With PET-OMAD-S (machine-learned potential), we obtain for BaPd2GeAs (I4/mmm) a formation energy of -0.7 eV/atom. With DFT (r2SCAN), we obtain for Al3B3N3SbP2 (P31m) a formation energy of -0.7 eV/atom. With rMS-RPBEl, we obtain for MgPdAuZn (F-43m) (remark: doubtful: it includes the strain energy of another functional's geometry) a formation energy of -0.6 eV/atom. Calculations on ScCuSnS3 (Cmc21) with WC (remark: doubtful: it includes the strain energy of another functional's geometry) yield a formation energy of -1.1 eV/atom. Calculations on Ca2GeS4 (Fddd) with PET-OMat-S (machine-learned potential) yield a formation energy of -1.4 eV/atom. With DFT (LDA), we obtain for a two-dimensional structure of HfPtSe3Te (C2/m) (1L) (remark: doubtful: it includes the strain energy of another functional's geometry) a formation energy of -0.7 eV/atom. Calculations on MgCd2S3 (Cmc21) with WC (remark: doubtful: it includes the strain energy of another functional's geometry) yield a formation energy of -0.9 eV/atom. Calculations on CoCu2Al3 (P3m1) with hybrid DFT (HSE06) (remark: doubtful: it includes the strain energy of another functional's geometry) yield a formation energy of -0.1 eV/atom. Calculations on Hf2Pt12AlGa (I4/mmm) with SevenNet-l3i5 (machine-learned potential) yield a formation energy of -0.8 eV/atom. With SevenNet-l3i5 (machine-learned potential), we obtain for Sr2Ca2SiGe (Imma) a formation energy of -0.5 eV/atom. With DFT (r2SCAN), we obtain for Zr6MnPb2 (P-62m) a formation energy of -0.2 eV/atom. Calculations on HfS2Cl2 (C2/m) with r²SCAN+D3(BJ) yield a formation energy of -1.7 eV/atom. Calculations on GdNbO4 (C2/c) with DFT (r2SCAN) yield a formation energy of -3.4 eV/atom. Calculations on RuOs3P2O10 (C2/m) with DFT (r2SCAN) yield a formation energy of -1.2 eV/atom. With MACE-MPA-0 (machine-learned potential), we obtain for KRbCo4Se4 (Cmmm) a formation energy of -0.5 eV/atom. Calculations on Zn2CdHgTe3Se (Cm) with DFT (r2SCAN) yield a formation energy of -0.5 eV/atom. Calculations on a sheet of Ta2CrS5Se (Cm) (1 layer) with rVV10 yield a formation energy of -0.9 eV/atom. With r²SCAN+SOC, we obtain for Sr2Pt2Al3 (C2/m) a formation energy of -0.9 eV/atom. With MACE-MPA-0 (machine-learned potential), we obtain for Ta3Pt (Pm-3n) a formation energy of -0.4 eV/atom. Calculations on Co10NiPtAl4 (Imm2) with WC (remark: doubtful: it includes the strain energy of another functional's geometry) yield a formation energy of -0.3 eV/atom. Calculations on Rb2TiCl4Br2 (I4/mmm) with DFT (LDA) (remark: doubtful: it includes the strain energy of another functional's geometry) yield a formation energy of -1.9 eV/atom. With DFT-PBEsol, we obtain for HfNi5RuZn (Amm2) a formation energy of -0.2 eV/atom. With DFT (r2SCAN), we obtain for Ca2In3 (Fdd2) a formation energy of -0.5 eV/atom. Calculations on Ba4Pt4In2SnPbGe8 (I4mm) with hybrid DFT (HSE06) yield a formation energy of -0.7 eV/atom. With DFT (r2SCAN), we obtain for AuCu4 (I4/mmm) a formation energy of 0.0 eV/atom. Calculations on Y2MnSeS3 (R-3m) with DFT (r2SCAN) (remark: doubtful: it includes the strain energy of another functional's geometry) yield a formation energy of -2.0 eV/atom. With hybrid DFT (HSE06), we obtain for Tl3InSc4O8 (Pm) a formation energy of -2.4 eV/atom. Calculations on CsCdInP2 (C2/m) with r²SCAN+SOC yield a formation energy of -0.4 eV/atom. Calculations on Ag8Cu (P-1) with SevenNet-0 (machine-learned potential) yield a formation energy of 0.0 eV/atom. Calculations on Au6InSn3 (Cmc21) with DFT (r2SCAN) yield a formation energy of -0.1 eV/atom. With DFT-PBEsol, we obtain for Fe6Ga (R-3m) a formation energy of -0.1 eV/atom. Calculations on Cr2CoB2 (P4/mbm) with BEEF-vdW (remark: doubtful: it includes the strain energy of another functional's geometry) yield a formation energy of -0.4 eV/atom.